Calculated properties

| crystal | symmetry | functional | calculated G0W0 band gap without excitonic effects [eV] |
|---|---|---|---|
| ZrSeS | P3m1, #156 | G₀W₀@r²SCAN, before the exciton | 1.57 |
| Zn2TaN3 | Cmc2_1, #36 | G₀W₀@r²SCAN, before the exciton | 3.64 |
| orthorhombic zinc tin nitride | Pna2_1, #33 | G₀W₀@r²SCAN, before the exciton | 1.26 |
| Li2SrSiSe4 | I-42m, #121 | G₀W₀@r²SCAN, before the exciton | 3.74 |
| monoclinic scandium oxyfluoride | - | G₀W₀@r²SCAN, before the exciton | 7.45 |
| α-germanium nitride | - | G₀W₀@r²SCAN, before the exciton | 4.09 |
| potassium selenate (K2SeO4) | P2_1/c, #14 | G₀W₀@r²SCAN, before the exciton | 4.73 |
| ZnIn2SnO6 | R3, #146 | G₀W₀@r²SCAN, before the exciton | 3.32 |
| Sn3W(PO4)6 | R3, #146 | G₀W₀@r²SCAN, before the exciton | 5.52 |
| ordered Mg0.5Zn0.5Se | P-4m2, #115 | G₀W₀@r²SCAN, before the exciton | 3.54 |
| ordered Mg0.4Cd0.6Se | Cmc2_1, #36 | G₀W₀@r²SCAN, before the exciton | 2.72 |
| GaAlN2 | Pmc21 | G₀W₀@r²SCAN, before the exciton | 4.86 |
| Ca2ZnO3 | Cmc21 | G₀W₀@r²SCAN, before the exciton | 4.65 |
| zinc cyanamide (ZnCN2) | I-42d, #122 | G₀W₀@r²SCAN, before the exciton | 5.63 |
| cesium tellurite (Cs2TeO3) | P321, #150 | G₀W₀@r²SCAN, before the exciton | 5.95 |
| rock-salt CaO | Fm-3m | G₀W₀@r²SCAN, before the exciton | 6.45 |